Computed values

[PBEsol] CaI2 [Pnnm]: formation energy = -1.80 eV/atom; vs experiment: CaI2 (P-3m1): formation enthalpy = -535.9 kJ/mol, or -1.851 eV/atom (298 K)
[r2SCAN] Rb2ZnSeSO6 [R-3m]: mean electron effective mass = 0.60 m_e
[LDA] BaSrRu₂O₆ [No. 44]: lowest optical phonon at the zone centre (negative if imaginary) = -56.59 cm⁻¹
[PET-OMAD-S (machine-learned potential)] HgIn [No. 166], (0001) biaxial strain, ε = +1.2%: energy relative to the unstrained cell = 0.715 meV/atom, mean in-plane stress, positive in tension = 0.385 GPa
[PBE+D3(BJ)] trigonal elemental selenium, (10-10) biaxial strain, ε = -1.2% (remark: doubtful): static dielectric constant = 25.7; vs experiment: unstrained Se (hexagonal, P3121): static permittivity = 8.5 (300 K)
[PET-OMAD-S+D3(BJ) (machine-learned potential)] In₂AlGaO₆ [No. 146]: volume = 10.7 Å³/atom
[LDA] AgCuCr2O4 [C2/m], +4.5% shear strain between [100] and [010]: computed band gap = 0.45 eV
[revPBE+D3(BJ)] GeSiO₄ [No. 65], -1.6% [100] uniaxial strain: volume = 8.6 Å³/atom
[SevenNet-0 (machine-learned potential)] Sr₃ZrTi₂O₉ [No. 123]: formation energy = -3.17 eV/atom
[PBE] Y₅Fe₄Si₆ [No. 71]: net magnetic moment = 0.48 μB/atom
[PBEsol] Zr₂Ti₂Hf₃Si₅ [No. 5], at 3 GPa: density of states within about 0.4 eV of the Fermi level = 0.691 states/eV per atom
[PBE] MoRu₂Al [No. 225], at 9 GPa (remark: without LO-TO splitting): highest zone-center phonon frequency = 331 cm-1